Ni3PtO8 (P-3m1)
functional: r2SCAN meta-GGA
remark: doubtful: it includes the strain energy of another functional's geometry
formation energy referenced to the P3̄m1 phases of NiO₂ and PtO₂: 22.70 meV per atom